Computed values

HfZrCoNi (Amm2)
functional: RPA@r²SCAN
ΔHf: -0.37 eV atom⁻¹

MgZn3Si4As8 (P1)
functional: DFT-LDA
remark: doubtful: it includes the strain energy of another functional's geometry
ΔHf: -0.18 eV atom⁻¹

CsSbTe2 (R3m)
functional: OFR2
ΔHf: -0.56 eV atom⁻¹

Ba2SrMg (P4/mmm)
functional: rMS-RPBEl
ΔHf: -0.03 eV atom⁻¹

AgAu5Zn2 (I4/mmm)
functional: SOGGA
ΔHf: -0.13 eV atom⁻¹

HgAl2Se4 (P-42m)
functional: hybrid DFT (HSE06)
ΔHf: -0.81 eV atom⁻¹

La3SnP4 (Pm-3m)
functional: SCAN
ΔHf: -1.24 eV atom⁻¹

Sr3Sc2O7 (I4/mmm)
functional: r²SCAN+rVV10
ΔHf: -3.07 eV atom⁻¹

Y4SeS5 (P-1)
functional: PET-OMat-S (machine-learned potential)
ΔHf: -2.06 eV atom⁻¹

AgPdH3 (P63/mmc)
functional: DFT (r2SCAN)
ΔHf: 0.17 eV atom⁻¹

TaMo2Pt (P4_2/mmc)
functional: MACE-MPA-0 (machine-learned potential)
ΔHf: -0.23 eV atom⁻¹

MgHfZn (P4/nmm)
functional: DFT-LDA
remark: doubtful: it includes the strain energy of another functional's geometry
ΔHf: -0.09 eV atom⁻¹

Fe3CoB2 (Fmm2)
functional: DFT (PBEsol)
ΔHf: -0.37 eV atom⁻¹

Cd3Sc3Sb3SeS2 (Cm)
functional: BEEF-vdW
ΔHf: -0.63 eV atom⁻¹

In2Ga5P3As4 (R3m)
functional: DFT (PBEsol)
ΔHf: -0.29 eV atom⁻¹

Cs2Rb2BeAsP (R3m)
functional: DFT (r2SCAN)
ΔHf: -0.53 eV atom⁻¹